CsMgSbBr6 (space group #149), at 3 GPa by HISS -> calculated band gap 3.60 eV
La2Au (space group #164) by SCAN -> calculated band gap 0.00 eV
KAg2BiCl6 (space group #148) by optB86b-vdW -> calculated band gap 3.11 eV
BaTa2O6 (space group #55) by HSE06 -> calculated band gap 4.47 eV [experiment: BaTa2O6 (orthorhombic): band gap 4.1 eV]
NaLiSe (space group #129) by LDA -> calculated band gap 2.50 eV
LaScNi2 (space group #38) by LDA -> calculated band gap 0.00 eV
Ga2S3 (space group #109) by TASK -> calculated band gap 3.88 eV [experiment: Ga2S3 (Cc): band gap 3.2 eV]
BeZn2CdTe4 (space group #111) by LDA -> calculated band gap 1.16 eV